DFT results

According to SevenNet-0 (machine-learned potential), MgZnGe₂O₆ [R3] has a lowest ω_opt(Γ) (< 0 if imaginary) of 120.6 cm-1.
At the LDA level, GeZn₆O₇ [C2/m] shows a m_h* (harmonic average over directions) of 1.165 m_0.